DFT-PBEsol gives ZrCdRbCsO4 in No. 82 an average electronic part of the relative permittivity of 3.411, an orientationally averaged refractive index in the long-wavelength limit of 1.847 and a refractive index difference n_e − n_o of -0.028.
DFT-PBEsol gives Be3Mg3Se4Te2 in No. 156 (remark: doubtful) an average electronic part of the relative permittivity of 6.006 and an orientationally averaged refractive index in the long-wavelength limit of 2.451.
DFT-PBEsol predicts that zinc metavanadate (ZnV2O6) in No. 5 has an average electronic part of the relative permittivity of 4.610 and an orientationally averaged refractive index in the long-wavelength limit of 2.147.
DFT (LDA) predicts that Cs2SbOF5 in I4mm has an average electronic part of the relative permittivity of 2.206, an orientationally averaged refractive index in the long-wavelength limit of 1.485 and a refractive index difference n_e − n_o of 0.010.